- gaseous Si(NMe2)3(acac), acac: acetylacetonato: PBE0-D3(BJ) dipole moment 4.45 D, HOMO energy -6.39 eV, computed HOMO-LUMO gap 5.47 eV, zero-point energy 951.5 kJ/mol, standard entropy at 298 K 666 J/(mol K), harmonic wavenumber of the strongest infrared band 1648 cm-1
- gaseous BCl3: PBE0-D3(BJ) dipole moment 0.00 D, HOMO energy -9.11 eV, computed HOMO-LUMO gap 7.33 eV, zero-point energy 20.2 kJ/mol, standard entropy at 298 K 290 J/(mol K), harmonic wavenumber of the strongest infrared band 973 cm-1
- gaseous Co(OAc)2: PBE0-D3(BJ) dipole moment 0.12 D, HOMO energy -7.89 eV, computed HOMO-LUMO gap 6.02 eV, zero-point energy 269.7 kJ/mol, standard entropy at 298 K 448 J/(mol K), harmonic wavenumber of the strongest infrared band 1525 cm-1
- gaseous SnClI2, name: chlorodiiodotin: ωB97M-V without VV10//ωB97X-D3(BJ) dipole moment 1.64 D
- free pair of neutral molybdenum and rhodium atoms, lowest electronic state found, positive if the Rh end is positive: scalar-relativistic r2SCAN dipole moment (0.3 Å apart) 0.57 D, dipole moment (0.35 Å apart) -3.77 D, dipole moment (0.4 Å apart) -0.35 D, dipole moment (0.45 Å apart) -1.42 D, dipole moment (0.5 Å apart) -1.90 D, dipole moment (0.6 Å apart) -2.86 D
- gaseous BH3(OH2): PBE0-D3(BJ) dipole moment 4.38 D, HOMO energy -8.16 eV, computed HOMO-LUMO gap 7.14 eV, zero-point energy 146.0 kJ/mol, standard entropy at 298 K 254 J/(mol K), harmonic wavenumber of the strongest infrared band 2544 cm-1
- free pair of neutral sulfur and mercury atoms, lowest electronic state found, positive if the Hg end is positive: scalar-relativistic r2SCAN dipole moment (0.7 Å apart) -1.77 D, dipole moment (0.8 Å apart) -1.30 D, dipole moment (0.9 Å apart) 0.21 D, dipole moment (1 Å apart) 0.93 D, dipole moment (1.1 Å apart) 1.35 D, dipole moment (1.2 Å apart) 1.65 D
- gaseous InF3(OMe2): PBE0-D3(BJ) dipole moment 5.47 D, HOMO energy -9.63 eV, computed HOMO-LUMO gap 7.67 eV, zero-point energy 229.0 kJ/mol, standard entropy at 298 K 437 J/(mol K), harmonic wavenumber of the strongest infrared band 608 cm-1
- free pair of neutral zinc and krypton atoms, lowest electronic state found, positive if the Kr end is positive: scalar-relativistic r2SCAN dipole moment (3.25 Å apart) 0.60 D, dipole moment (3.5 Å apart) 0.35 D
- free pair of neutral beryllium and iridium atoms, lowest electronic state found, positive if the Ir end is positive: scalar-relativistic r2SCAN dipole moment (1 Å apart) -1.37 D, dipole moment (1.1 Å apart) -0.48 D, dipole moment (1.2 Å apart) -0.90 D, dipole moment (1.3 Å apart) -0.55 D, dipole moment (1.4 Å apart) -0.42 D, dipole moment (1.5 Å apart) -0.38 D
- gaseous Nb(OH)3, name: trihydroxoniobium: ωB97M-V without VV10//ωB97X-D3(BJ) (remark: a ground state's spin is unsure) dipole moment 0.03 D
- free pair of neutral magnesium and bromine atoms, lowest electronic state found, positive if the Br end is positive: scalar-relativistic r2SCAN (remark: the basis may hold a barely bound electron too tightly) dipole moment (0.6 Å apart) 1.55 D